Simulation summary

1. Cu1 La2 Mg4 Pt1 [Amm2, #38]: GGA-PBEsol electronic density of states near the Fermi level (within about 0.4 eV) 0.606 states/eV per atom
2. Ga1 Sb1 Zr4 [P4/mcc, #124], Zn-for-Ga substitution, sublattice concentration 1/4: r²SCAN electronic density of states near the Fermi level (within about 0.4 eV) 0.687 states/eV per atom
3. Cr6AlP [Pm-3], neutral P vacancy, 32-atom cell: BEEF-vdW electronic density of states near the Fermi level (within about 0.4 eV) 0.735 states/eV per atom
4. Co2 Fe2 Mn1 [P3m1, #156]: r²SCAN electronic density of states near the Fermi level (within about 0.4 eV) 0.930 states/eV per atom, spin polarization near the Fermi level -67.64 %, largest atomic spin magnetic moment 3.539 Bohr magnetons